Computed values

MgNiSi (Pnma) was studied in DFT (r2SCAN), where its calculated bandgap energy equals 0.0 eV. Within r2SCAN+U, Hf3V4O16 (P-4m2, tetragonal) (spin-paired calculation) is found to have a bulk elastic modulus of 167 GPa. MgGe4Se2 (R-3m, rhombohedral) (wavelength: 850, thickness: 1500, diameter: 30, bias: 3, gap: HSE06, bands: hse06) was studied in HSE06, with r2SCAN's spin-orbit correction, where its calculated photodiode Eg equals 0.76 eV. ZnMoN2 (P63/mmc, hexagonal) was studied in DFT (r2SCAN), where its calculated bandgap energy equals 0.5 eV.